DFT results

β-PdZn (P4/mmm) by r2SCAN+rVV10 -> ΔE_f -0.6 eV per atom
RaV4O10 (P-1) by r2SCAN+U -> ΔE_f -2.6 eV per atom